Computed values

formula & case & theory & remark & result \\
\hline
methylated amorphous SiO2 (a model of SiOCH), with 2.8 Si-CH3 and 1.4 OH per nm², carrying the product of O-H* + RuCp2 → O-Ru(C5H5)* + CpH & reaction Ru(C5H5)* + H2 → RuH* + CpH, 1.45 nm² cell, gas at 10 Pa & transition-state theory on rev-vdW-DF2//r2SCAN+rVV10 & not checked against measurements; a lower path may exist; a spin crossing wasn't calculated; its electronic state is in doubt; one patch of a glass that a learned potential made; the slab may have a lower form; with estimated vibrations & Arrhenius activation energy at 250 °C, relative to the adsorbed state 1.39 eV; common logarithm of the forward reaction rate coefficient (per second, from the adsorbed state) at 250 °C -0.3; log10 of the rate constant of the reverse reaction in s⁻¹ at 250 °C 3.5; log10(forward TOF / s⁻¹) at 250 °C, without the back reaction -7.6 \\
silicon (100) surface, 2×1 dimer reconstruction, with one hydrogen atom on each dimer atom & reaction Hf(MeCp)2Me2 → Hf(MeCp)2Me* + Me* (opening one of the surface's Si-Si bonds; Hf(MeCp)2Me2 = dimethylbis(methylcyclopentadienyl)hafnium), 1.18 nm² of surface per supercell & r2SCAN+rVV10 & this method missed its lab check on barriers; a lower path may exist; a structure isn't fully relaxed; crowded by its periodic images & surface reaction barrier starting from the adsorbed state 1.75 eV; ETS relative to the separated reactants 1.19 eV \\
a-Al2O3 with a surface OH coverage of 7.2 per nm² & reaction [C2H5S]* + Mo(CO)6 → [C2H5S]Mo(CO)5* + CO at a full inhibitor layer of ethanethiol (bound by EtSH + OH* → C2H5S* + H2O; 4.5 per nm²), at a gas pressure of 10 Pa, in a 1.11 nm² simulation cell & transition-state theory on optB88-vdW//r2SCAN+rVV10 & not checked against measurements; one patch of a glass that a learned potential made; the slab has a lower form; with estimated vibrations & log10 of the net rate per site in s⁻¹ at 150 °C, ignoring competing reactions -7.4; log10 of the net rate per site in s⁻¹ at 250 °C, ignoring competing reactions -5.9; log10 of the net rate per site in s⁻¹ at 350 °C, ignoring competing reactions -4.9 \\
initially bare RuAl(110), after adsorbing 8.0 Br per nm² & 1.00 nm² cell & r2SCAN+rVV10 & r2SCAN+rVV10's magnetism here may be an artefact & mean net atomic charge (Bader) before modification, surface Al that gains 1 added Br neighbors 1.72 e; q_Al from Bader analysis, averaged over surface Al with 1 bonded added Br, after modification 2.08 e; initial mean bond distance to back-bonded Ru neighbours, intact bonds, for surface Al that takes up 1 added Br 2.574 Å; mean bond distance from surface Al carrying 1 added Br to its back-bonded Ru neighbors, intact bonds, after modification 2.552 Å \\
pseudomorphic Ru on Ni(110) & - & r2SCAN+rVV10 & - & εxx = εyy relative to fcc (110) at equal atomic volume (positive = tension) -8.1 % \\
oxygen vacancy close to the interface between amorphous Al2O3 and (-201) β-Ga2O3 & 5.4 Å deep in the a-Al2O3 layer measured from interface 2, bonded to 3 Al & hybrid DFT (HSE06) & one site in one model; one charge is only metastable; not converged with the cell's size; a lower structure may be missing; this method missed its lab check & thermodynamic charge-state transition energy (+2/0) measured from the valence band top of amorphous Al2O3 3.58 eV; (+2/0) charge transition level below the CBM of amorphous Al2O3 1.86 eV \\
Se + In system (two neutral atoms in free space) & lowest-lying state found, unrestricted orbitals & scalar-relativistic r2SCAN & - & 2M_S at R = 1.4 Å 1; 2M_S at R = 1.5 Å 1; 2M_S at R = 1.6 Å 1; 2M_S at R = 1.8 Å 1; 2M_S at R = 2 Å 1; 2M_S at R = 2.2 Å 1 \\
amorphous In-Ga-Zn oxide (In:Ga:Zn = 1:3:6) & O atom (bonded to 2 Ga and 2 Zn at 1.92 to 2.03 Å), defect-free, quenched sample 3 & HSE06 on r2SCAN geometries & such values missed their lab check; a learned potential made the glass & oxygen-17 quadrupolar coupling C_Q -2.03 MHz \\
free-standing rock-salt (Fm-3m) ZnO(100) slab with 6 cation layers & nothing adsorbed on either face & r2SCAN+rVV10 & the same calculation in HSE06 missed its lab check; the k-mesh can miss a band edge & mean bulk-based ionization potential (IP) of the top and bottom surfaces 5.30 eV \\
gas-phase dissociative electron attachment e⁻ + Hf(NMe2)2(OH)2 → Hf(NMe2)(OH)2 + NMe2⁻ & - & r2SCAN-D4//ωB97X-D3(BJ) & not checked against measurements & thermodynamic threshold energy at 0 K 3.29 eV \\
a single Cu adatom on Ru(0001) with In in a quarter of its top layer & - & r2SCAN+rVV10 & this method missed its lab check on metal adatoms; the slab's magnetism may be an artefact; the added element's arrangement is assumed & Ead, free-atom reference (negative for exothermic adsorption) -3.527 eV \\
single N atom inserted into amorphous Ta4N5 & mean of per-cell values, not corrected for tunneling & RPBE + harmonic transition-state theory on rescaled r2SCAN geometries and vibrations & not checked against measurements; the glass itself settled at a site, which makes this unsure; a most stable site has a host atom moved to another place, and a lower one may have been missed; an unconverged hop may be higher; exchange with the host's own atoms wasn't searched, and may be easier; for H in metallic glasses such barriers are mostly above the measured ones; a learned potential made the glass; may be off by several orders of magnitude & log₁₀[D(25 °C)/(m²/s)] -64.8; log₁₀[D(100 °C)/(m²/s)] -53.1; log₁₀[D(400 °C)/(m²/s)] -32.3 \\
fragmentation of adsorbed Al(CH3)I2 into AlI2 and CH3 adspecies on Al-terminated Al3Ta(110) & - & harmonic transition-state theory on optB88-vdW//rev-vdW-DF2 & the same calculation in rev-vdW-DF2 missed its lab check on barriers; the saddle has no imaginary mode on a rigid slab & log10(kf/s⁻¹) at 200 °C 5.2; log10(kf/s⁻¹) at 300 °C 6.5; log10(kf/s⁻¹) at 400 °C 7.4; log10(k_rev/s⁻¹) at 300 °C, per site at unit coverages 9.8; log10 of the reactive uptake coefficient per gas-surface collision at T = 300 °C 0.0 \\
isolated TiO2(100) slab of 8 cation layers cleaved from bulk anatase (I41/amd) & 2×1 periodicity, 4 × (oxygen exchanged for NH) on each of the two faces per 72 Å² cell & r2SCAN+rVV10 & not checked against measurements & average bond length d_avg of surface O coordinated to 3 metal atoms 1.99 Å; avg. Bader charge of surface O (CN = 3) -1.25 e \\
otherwise adsorbate-free GaN(10-10) surface & reaction Zn(C2H5)2(g) + NH2* → NH(ZnC2H5)* + C2H6(g) (exchange with a surface group; the two bonds swap partners) at a surface Ga atom, H on an adjacent N, 1.32 nm² surface cell & ωB97M-V//r2SCAN+rVV10 & not checked against measurements; a barrierless path may exist; a higher saddle may lie on the way; the saddle covers only a later part of the step & activation barrier relative to the start of the reaction pathway 1.64 eV; ETS relative to separated reactants -1.51 eV; backward barrier from the adsorbed products 0.59 eV \\
free-standing ZrO2 slab (parent phase: tetragonal P42/nmc, orientation: (101), cation layers: 5) & indexed using lattice constants 3.6 × 3.6 × 5.2 Å, uncoated, variable-cell relaxation in plane, as-cut area basis & one-shot HSE06 on r2SCAN+rVV10 orbitals and geometries & this method missed its lab check; the k-mesh can miss a band edge & mean bulk-based ionization potential (IP) of the top and bottom surfaces 8.44 eV \\
ionizing collision of an electron with a free Zn(GeH3)Cl molecule producing Zn(GeH3) + Cl⁺ + 2e & - & r2SCAN-D4//ωB97X-D3(BJ) & not checked against measurements & thermodynamic threshold energy at 0 K 17.56 eV \\
a-InGaZnO (In:Ga:Zn = 10:1:1) & O atom (bonded to 4 In at 2.11 to 2.32 Å), melt-quench model no. 1, without defects & DFT (r2SCAN) & such values missed their lab check; a learned potential made the glass & oxygen-17 quadrupolar coupling C_Q 1.81 MHz; quadrupolar asymmetry 0.44 \\
otherwise H-covered Si(001)-2×1, with one P atom in the nearest like top site that isn't bonded to the site & reaction Cl* + H* → HCl(g) (recombinative desorption) at neighbouring atoms of two dimers in one row (Si-Cl and Si-H), no H on P, 2.36 nm² cell & r2SCAN+rVV10 & - & R(Cl-H) in the transition-state geometry, new bond 1.36 Å; d(Si–H) at the TS (bond cleaved) 2.18 Å; d(Si–Cl) at the TS (bond cleaved) 3.30 Å; lower bound on the magnitude of the imaginary frequency at the transition state 125 cm^-1 \\
gaseous HfOF⁺ & cation of: fluorooxohafnium & ωB97M-V//ωB97X-D3(BJ) & - & multiplicity of the electronic ground state 1 \\
free-standing (001) slab of antipolar orthorhombic (Pbca) HfO2 with 6 cation layers & indices for (a, b, c) = (10.0, 5.2, 5.0) Å, 5 H2O(ads) per 52 Å² on each side & one-shot HSE06 on r2SCAN+rVV10 orbitals and geometries & not checked against measurements; some molecules are loosely bound and turn easily; sensitive to the arrangement of H; the k-mesh can miss a band edge & E_vac − E_VBM averaged over both surfaces 6.92 eV; mean of the top- and bottom-surface EAs 0.92 eV; calculated band gap (counting any surface states) 6.0 eV \\
Ga-Zn-O in the amorphous phase (Ga:Zn at. ratio 1:5) & O atom (bonded to 4 Zn; 3.12 Å from the defect) at interstitial H (charge +1; as a hydroxyl; nearest metals Zn at 2.4 Å, Zn at 2.5 Å, Zn at 2.5 Å, Zn at 2.6 Å and Zn at 2.6 Å) & LAK on r2SCAN geometries & such values missed their lab check; a learned potential made the glass & oxygen-17 quadrupolar coupling C_Q -0.21 MHz \\
dissociative attachment process e + WOCl4(C2H4) → O + WCl4(C2H4)⁻ in the gas phase & - & B2GP-PLYP-D3(BJ)//ωB97X-D3(BJ) & not checked against measurements & thermodynamic threshold energy at 0 K 2.83 eV \\
InGaZnO4 in the amorphous phase & O atom (bonded to 1 In, 2 Ga and 1 Zn; 2.65 Å from the defect) at an O vacancy holding two H (charge +2; as one H on metal and a hydroxyl; the missing O was bonded to 2 Ga and 1 Zn; nearest metals Ga at 2.0 Å, Zn at 2.1 Å, Ga at 2.5 Å, Ga at 3.1 Å and In at 3.4 Å) & HSE06 on r2SCAN geometries & such values missed their lab check; a learned potential made the glass & oxygen-17 quadrupolar coupling C_Q 3.35 MHz \\
diffusion of the Ni vacancy along the (011) twin boundary in MnP-type NiSi & - & RPBE & not checked against measurements & E_segr vs the same defect in bulk NiSi (<0 = bound) -0.22 eV \\
one Na atom on an ideal, vacancy-free InSe ML membrane (freestanding) & - & rev-vdW-DF2 on r2SCAN+rVV10 geometries & not checked against measurements & trans-sheet penetration energy barrier measured from the as-landed position 2.28 eV \\
bilayer of H-MoSTe (Te-Mo-S from the bottom) on WSe2 midway between AbA BcB and AbA CaC stacking & stacking sequence read from the bottom up, capital letters denote anions, lattice-matched by strain & HSE06-D3(BJ) on r2SCAN+rVV10 geometries & not checked against measurements & dipole potential step (upper vacuum relative to lower vacuum) -1539.0 mV \\
oxygen-deficient In-doped rutile TiO2 (2 Ti-site In and 1 O vacancy in 8 f.u.) & minimum-energy arrangement among those tried, cell and ions relaxed to zero stress, Imm2 & r2SCAN+rVV10 & not checked against measurements & fractional contribution of oxygen to the valence band edge 0.99; Ti contribution to the conduction band minimum 0.77; In contribution to the conduction band minimum 0.14; O contribution to the conduction band minimum 0.09 \\
InP(100)-(2×2), ending in P dimers with one H each & etch step *In + *PH2 + HF(g) → *In-F + PH3(g) (HF turning PH2 into PH3; once the site has reacted with 1 HF), periodic surface cell, 1.39 nm² in area & HSE06-D3(BJ)//r2SCAN+rVV10 & not checked against measurements; a spin crossing wasn't calculated & E(TS) − E(adsorbed state) 0.58 eV; transition state energy with respect to the separated reactants 0.08 eV \\
electron-impact ion-pair formation from gas-phase AlH2(OH) yielding AlH2⁺ and OH⁻ & - & CCSD(T)//ωB97X-D3(BJ) & not checked against measurements & thermodynamic threshold energy at 0 K 10.90 eV \\
LaCp3 adsorbed on bare Cu(111) & coverage 1.14 per nm², intact & r2SCAN+rVV10 in VASP & this method missed its lab check; at best metastable, as a reacted form is lower in r2SCAN+rVV10 & ΔE_ads (negative means binding) -1.31 eV \\
reaction Mo(CH2CHCH2)4(g) + 2 chd(g) → Mo(s) + 2 C6H6(g) + 4 CH3CHCH2(g) & chd: 1,3-cyclohexadiene & ωB97M(2) with measured sublimation enthalpies & the same calculation in ωB97M-V missed its lab check & reaction enthalpy at 298 K -2.77 eV \\